First-principles data

Within HSE06 hybrid DFT, BeCu2GeTe4 (I-4, no. 82) is found to have a computed band gap Eg of 0.66 eV.

Zn3Al2S6 (Cm) was studied in r2SCAN meta-GGA, where its computed band gap Eg equals 3.07 eV.

Ni2Ti4As3 (Amm2, no. 38) was studied in r2SCAN meta-GGA, where its r2SCAN plasma frequency equals 1.88 eV, its electrical resistivity of a square nanowire 8 nm wide at 300 K (r2SCAN) equals 95.3 μΩ cm, its ρph(77 K) from Ziman's formula with r2SCAN equals 12.26 μΩ cm, its τ_Drude(300 K) equals 13.99 fs, its phonon-limited temperature coefficient of resistivity α (r2SCAN, 300 K) equals 0.379 % per K and its ρ_max/ρ_min over crystal directions in r2SCAN equals 1.91.

Within Ziman's formula (on r²SCAN's electron-phonon coupling, with PBEsol's spin-orbit correction), Sn2AgSe3 (Immm, no. 71) is found to have a phonon-limited TCR at 300 K (r2SCAN, including any SOC correction) of 0.343 % per K.

Ni2SrAs2 (I4/mmm, no. 139) was studied in r2SCAN meta-GGA, where its maximum phonon frequency ω_max at the Gamma point (no NAC) equals 240 1/cm, its minimum optical vibrational frequency equals 17 1/cm and its frequency of Sr vibrating in phase with its periodic images equals 104.3 1/cm.

Nb2S9 (P-1) was studied in r²SCAN+rVV10, where its compression modulus equals 21 GPa.

Within r2SCAN meta-GGA, antiperovskite InEr3N(100) is found to have a surface energy of 1.25 J m⁻².

AuSrBaSi3 (Fmmm, no. 69) was studied in r2SCAN meta-GGA, where its compression modulus equals 66 GPa.

Within r2SCAN meta-GGA, lutetium oxide fluoride (P21/c, no. 14) is found to have an average volume per atom of 13.3 Å3/atom.

Within r2SCAN meta-GGA, L12 zirconium trialuminide is found to have a ρ(300 K) for 8 nm × 8 nm wire (r2SCAN, SOC-corrected where applicable) of 21.8 μΩ cm, an electron Drude lifetime τD at T = 300 K from r2SCAN, with spin–orbit correction if any of 10.6 fs, a phonon contribution to the electrical resistivity at 77 K (Ziman formula) of 1.02 μΩ cm, a plasma frequency (r2SCAN, with any SOC correction) of 6.81 eV, a phonon-limited TCR at 300 K (r2SCAN, including any SOC correction) of 0.390 % per K and a r2SCAN electrical resistivity anisotropy ratio (max/min, including any SOC correction) of 1.00.

Within r2SCAN meta-GGA, AlZnSr2 (R3m, no. 160) is found to have a heat of formation of -0.22 eV per atom.

Within HSE06 hybrid DFT, Mg2SnGeN4 (Pc) is found to have a computed lowest direct bandgap of 3.05 eV.

Within r2SCAN meta-GGA, titanium diantimonide (I4/mcm, no. 140) is found to have a photon-energy span of the hyperbolic band of 0.00 eV, a chroma √(a*² + b*²) of 3, a lightness index L* of 79, a CIELAB red–green component of 3, a CIELAB yellow-blue coordinate b* of 0.0 and a smallest principal value of ħω_p of 1.58 eV.

Within r2SCAN meta-GGA, ZrCu2Ba2S5 (C2/m, no. 12) is found to have a r2SCAN λep at a hole doping of 0.05 h⁺/atom of 0.232, an Allen–Dynes log-average phonon frequency (0.05 holes/atom, r2SCAN) of 13.2 meV, a superconducting critical temperature Tc at a hole doping of 0.05 per atom (anisotropic theory, r2SCAN) of 0.0 K and a r2SCAN Tc for p-type doping of 0.05 holes per atom of 0.0 K.

Experiment gives Ca3N2 (α, anti-bixbyite, Ia-3) a band gap of 1.55 eV. tricalcium dinitride (R-3c, no. 167) was studied in G0W0 with the Wannier-Mott model (from r²SCAN) (remark: with the binding by the Wannier-Mott model), where its computed G0W0+BSE optical gap equals 1.77 eV and its lowest direct exciton energy (G0W0+BSE) equals 1.84 eV.

Zn6VO16P3 (P1, no. 1) was studied in HSE06 hybrid DFT, where its computed lowest direct bandgap equals 4.88 eV.

Within r2SCAN meta-GGA, Tb2MgS4 (Fd-3m) is found to have an average volume per atom of 24.9 Å3/atom.

Within r2SCAN meta-GGA, indium oxide hydroxide (Pmn21, no. 31) is found to have a heat of formation of -1.57 eV per atom.

BiAsTe3 (P21/m, no. 11) was studied in strained cells' stresses (r²SCAN+rVV10), where its P-wave modulus (AMSET input) equals 48 GPa.

Experimentally, Cu2CdGeS4 (Pmn21) has a band gap of 2.05 eV (orthorhombic). wurtzite-stannite Cu2CdGeS4 (Pmn21) was studied in HSE06 hybrid DFT, where its computed band gap Eg equals 1.67 eV.

CdK4As2 (R-3m, no. 166) (bands: hse06, direction: fastest, kelvin: 300, field: 100, length: 50, screening: 0.0088) was studied in ensemble Monte Carlo (on r²SCAN's valleys corrected by HSE06, with an input set by hand) (remark: with an input chosen by hand), where its average electron velocity over the first 50 nm at 100 kV/cm equals 3.37 10⁷ cm/s and its electron mobility parallel to the electric field (Monte Carlo) equals 1400 cm²/Vs.

Gd3AuO6 (P-1) was studied in r2SCAN meta-GGA, where its density ρ equals 9.01 g/cc, its energy above the convex hull of competing phases equals -14 meV per atom and its cohesive energy (E_coh) equals 6.16 eV per atom.

ZnBeSi2As4 (I-42m, no. 121) was studied in HSE06 hybrid DFT, where its κph(300 K) along a from HSE06 Boltzmann transport calculations equals 45.58 W m⁻¹ K⁻¹, its bb component of the lattice thermal conductivity tensor at 300 K (BTE with HSE06 force constants) equals 45.58 W m⁻¹ K⁻¹, its component of the lattice thermal conductivity tensor along c at 300 K (DFT-HSE06, BTE) equals 36.59 W m⁻¹ K⁻¹, its phonon mean free path at which the normalized cumulative κL reaches 0.5 (BTE with HSE06, T = 300 K) equals 435.6 nm, its average lattice thermal conductivity without isotope scattering at 300 K from the Boltzmann transport equation using HSE06 equals 44.95 W m⁻¹ K⁻¹ and its relative weight of the four-phonon channel in the scattering of phonons that carry heat, from HSE06-based Boltzmann transport at 300 K equals 8.5 %.

Within HSE06 hybrid DFT, Hf3SiO8 (C2, no. 5) is found to have a computed lowest direct bandgap of 6.53 eV, a density ρ of 9.06 g/cc and an energy above the convex hull of competing phases of 65 meV per atom.

chalcopyrite LiGaTe2 (I-42d) (gap: G0W0, wavelength: 248, period: 100, width: 30, height: 150) was studied in r²SCAN with the gap of G₀W₀@r²SCAN, with independent particles, where its film n at 248 nm equals 2.89 and its k_film(248 nm) equals 1.46.

Within r2SCAN meta-GGA, β-NaFeO2-type magnesium tin nitride is found to have a static dielectric constant of 9.6.

Within r²SCAN+rVV10, Ga4TeSe3 (P63mc) is found to have a modulus of rigidity of 19 GPa and an E of 47 GPa.

MgCaSrP2 (Cmc21, no. 36) was studied in DD-r²SCANH with spin-orbit coupling, where its computed band gap Eg equals 2.10 eV.

Within r²SCAN, quasi-harmonic to first order, Ca2Ir2Si2B (C2/m) is found to have an average linear CTE at 300 K (r2SCAN) of 9.0 ppm/°C, a r2SCAN average linear TEC in the range 300–1000 K of 9.67 ppm/°C, a mode-averaged Grüneisen parameter at 300 K calculated with the r²SCAN functional of 1.32 and a (∂P/∂T)_V at 300 K (r2SCAN) of 2.65 MPa/K.

Within r²SCAN+rVV10, B2 AlSc(111) (Pm-3m, no. 221) is found to have a workfunction of 3.98 eV.

Au5Mn (Pmmn, no. 59) was studied in r2SCAN meta-GGA, where its heat of formation equals -0.15 eV per atom.

SbAs3Te6(001) (P21/m, no. 11) was studied in r²SCAN+D4, where its surface energy equals 0.17 J m⁻².